- MgNiAs in F-43m: r²SCAN+rVV10 density 5.62 g/cm³, energy above competing phases 75 meV/atom, cohesive energy 3.71 eV/atom, states at Fermi level 0.52 per eV per atom
- AlBiO₅Si in P2₁/c, No. 14: r²SCAN density 6.09 g/cm³, energy above competing phases 27 meV/atom, cohesive energy 5.66 eV/atom
- Bi₂O₃ in P1̄, No. 2: r²SCAN+D4 density 8.93 g/cm³, energy above competing phases 40 meV/atom [experimental value: Bi2O3 (bismite, P21/c): density 9 g/cm³]
- Ba₁₅O₁₂₈Sb₂Se₁₅V₃₂ in P1, No. 1: r²SCAN density 4.35 g/cm³, energy above competing phases 8 meV/atom, cohesive energy 5.36 eV/atom
- Al₃Ba₂₀Ca₂₀Mg₁₈P₃₉ in Cm, No. 8: LAK density 3.27 g/cm³, energy above competing phases 29 meV/atom
- CsTi8Ta8C8P4Se8 in P-6m2: r²SCAN density 7.06 g/cm³, energy above competing phases 57 meV/atom, cohesive energy 6.36 eV/atom, states at Fermi level 0.36 per eV per atom
- BiLaO₂Se in P4/mmm, No. 123: r²SCAN density 7.74 g/cm³, energy above competing phases 51 meV/atom, cohesive energy 5.08 eV/atom
- SnV2O7 in Pa-3: r²SCAN density 3.27 g/cm³, energy above competing phases -2 meV/atom, cohesive energy 5.54 eV/atom